We ran DFT (PBEsol) on potassium trisulfide [Cmc21, #36] (-3% (001) biaxial strain) and found that its ΔE vs. the undeformed cell is 6.161 meV atom⁻¹ and its avg. in-plane stress (+ = tension) is -1.258 GPa.